First-principles data

[DFT-r2SCAN] ThRu2B2 (Fddd): length of lattice vector a = 6.524 Å, lattice constant b = 9.022 Å, lattice constant c = 10.10 Å
[DFT-PBE] cadmium(II) selenide, slab model of the (110) surface, film thickness ~13 Å: length of lattice vector a = 4.386 Å, lattice constant b = 6.202 Å, ⟨dNN⟩ = 2.644 Å, thickness t measured between outermost atomic centres = 11.36 Å
[DFT-PBEsol] CuBi2 (I4/mcm, no. 140): length of lattice vector a = 7.029 Å, lattice constant c = 5.664 Å, crystallographic density Dx = 11.43 g/cm^3, ⟨dNN⟩ = 2.933 Å, separation of the closest pair of atoms = 2.832 Å
[DFT-PBE] Ti2Si3C5 (R3m, no. 160), substitutional P on the Si site (site 2 of 3), 11.1% P substitution: length of lattice vector a = 3.155 Å, lattice constant c = 39.96 Å, average nearest-neighbor distance at the 4-coordinate dopant site = 1.844 Å, volumetric strain based on volume per atom = -0.523 %
[DFT-PBEsol] Zn3S2Se (P3m1, no. 156): length of lattice vector a = 3.848 Å, lattice constant c = 18.91 Å
[DFT (LDA)] chalcopyrite AGS (I-42d, no. 122): length of lattice vector a = 5.590 Å, lattice constant c = 10.50 Å, crystallographic density Dx = 4.892 g/cm^3, ⟨dNN⟩ = 2.332 Å, separation of the closest pair of atoms = 2.287 Å; vs lab value: a = 5.75, c = 10.29 Å (chalcopyrite, 298 K), density 4.7 g/cm³ (chalcopyrite, 298 K)
[DFT-PBE] ordered Cd0.25Zn0.75O (Cm, no. 8): length of lattice vector a = 10.85 Å, lattice constant b = 6.731 Å, lattice constant c = 7.958 Å, crystallographic density Dx = 5.793 g/cm^3, ⟨dNN⟩ = 2.024 Å, lattice parameter β (conventional cell) = 132.7 °
[DFT-PBEsol] InGa2AlO6 (Cm, no. 8): length of lattice vector a = 12.53 Å, lattice constant b = 3.110 Å, lattice constant c = 5.904 Å
[PBE+D3(BJ)] ordered In0.75Ga0.25Se (P3m1, no. 156), substitutional Zn on the Ga site, 1 in every 4 substituted: length of lattice vector a = 3.977 Å, lattice constant c = 16.42 Å, average nearest-neighbor distance at the 4-coordinate dopant site = 2.531 Å, volumetric strain based on volume per atom = -0.898 %
[DFT-PBE] R8 Ge (R-3): length of lattice vector a = 10.02 Å, lattice constant c = 5.970 Å
[DFT-PBE] VZrCN (P3m1, no. 156), substitutional P on the N site, 25% P substitution: length of lattice vector a = 3.104 Å, lattice constant c = 5.616 Å, average nearest-neighbor distance at the 7-coordinate dopant site = 2.383 Å, volumetric strain based on volume per atom = 7.273 %
[DFT-PBEsol] TaNbCN (Pm, no. 6), substitutional Bi on the Nb site (site 3 of 3), 1 in every 6 substituted: length of lattice vector a = 4.484 Å, lattice constant b = 4.468 Å, lattice constant c = 7.054 Å, average nearest-neighbor distance at the 6-coordinate dopant site = 2.335 Å, volumetric strain based on volume per atom = 4.146 %